Calculated properties

| formula | symmetry | method | result |
|---|---|---|---|
| RbKCuCl4 | P21/m | r2SCAN+rVV10 | m<sub>e</sub>*[010] 3.6 mₑ |
| Ni<sub>3</sub>CuBe<sub>2</sub> | P4/mmm | r²SCAN | imaginary part of the interband dielectric function at 0.5 eV 43; imaginary part of the interband dielectric function at 0.75 eV 46; imaginary part of the interband dielectric function at 1 eV 36; imaginary part of the interband dielectric function at 1.25 eV 33; imaginary part of the interband dielectric function at 1.5 eV 32; imaginary part of the interband dielectric function at 2 eV 19 |
| LaYCu<sub>2</sub>Ga<sub>2</sub> | P-3m1 | r²SCAN | imaginary part of the interband dielectric function at 0.5 eV 63; imaginary part of the interband dielectric function at 0.75 eV 43; imaginary part of the interband dielectric function at 1 eV 25; imaginary part of the interband dielectric function at 1.25 eV 23; imaginary part of the interband dielectric function at 1.5 eV 23; imaginary part of the interband dielectric function at 2 eV 11 |
| Y<sub>2</sub>Cu<sub>4</sub>GaGe<sub>3</sub> | P-4m2 | r²SCAN | ratio of absorption cross-section to particle volume for a small sphere suspended in water at wavelengths of 400 to 700 nm 16 μm²/μm³; ratio of absorption cross-section to particle volume for a small sphere suspended in water at wavelengths of 700 to 1350 nm 7.5 μm²/μm³ |